Within DFT-PBEsol, the neutral In vacancy (6-fold site) in tetragonal In5GaS8 (I-4, no. 82) (28-atom host supercell, chemical potentials taken from the elemental phases) is found to have a formation energy of -0.04 eV.

Within DFT-PBEsol, a neutral Zn interstitial in hexagonal Ti3Ir2Zn3 (P-62m, no. 189) (24-atom host supercell, chemical potentials taken from the elemental phases) is found to have a formation energy of -0.31 eV.

A neutral Mo-on-Ta antisite in monoclinic TaMo4Si3 (C2/c, no. 15) (32-atom host supercell, chemical potentials taken from the elemental phases) was studied in DFT-r2SCAN, where its formation energy equals -0.02 eV.

The neutral Se vacancy (site 2 of 4) in trigonal SnPt3S4Se4 (P3m1, no. 156) (36-atom host supercell, chemical potentials taken from the elemental phases) was studied in r²SCAN+D3(BJ), where its formation energy equals 2.03 eV.

Within DFT-PBEsol, the neutral Si vacancy (site 4 of 7) in monoclinic GeSi7C7Sn (Cm, no. 8) (48-atom host supercell, chemical potentials taken from the elemental phases) is found to have a formation energy of 1.51 eV.

Within SevenNet-l3i5 (machine-learned potential), the neutral Hf vacancy in tetragonal Hf2RuZn (P4/mmm, no. 123) (32-atom host supercell, chemical potentials taken from the elemental phases) is found to have a formation energy of 2.12 eV.

Within DFT-PBEsol, a neutral Pd-on-Mg antisite in MgScPd6 (P4/mmm) (32-atom cell, from the pure elements) is found to have a formation energy of 1.73 eV.

A neutral Co-on-Pt antisite (next to 8 Ni and 4 Pt) in tetragonal Fe3Co3Pt2Ni2 (P4mm, no. 99) (40-atom host supercell, chemical potentials taken from the elemental phases) was studied in DFT-PBEsol, where its formation energy equals 0.36 eV.

The neutral W vacancy (site 2 of 2) in hexagonal NbW4MoC6 (P-6m2, no. 187) (48-atom host supercell, chemical potentials taken from the elemental phases) was studied in DFT-HSE06 (remark: doubtful: it includes the strain energy of another functional's geometry), where its formation energy equals 6.64 eV.

A neutral Ni vacancy (site 3 of 5) in Mn2FePdNi8 (Amm2) (24-atom cell, from the pure elements) was studied in DFT-r2SCAN, where its formation energy equals 2.13 eV.

The neutral Zr vacancy in tetragonal ZrTi3Ge2 (I4mm, no. 107) (30-atom host supercell, chemical potentials taken from the elemental phases) was studied in DFT-HSE06 (remark: doubtful: it includes the strain energy of another functional's geometry), where its formation energy equals 4.44 eV.

Within DFT-PBEsol, the neutral Fe vacancy in orthorhombic FeIr5 (Cmmm, no. 65) (Ir-rich limit, 48-atom supercell) is found to have a formation energy of 2.05 eV.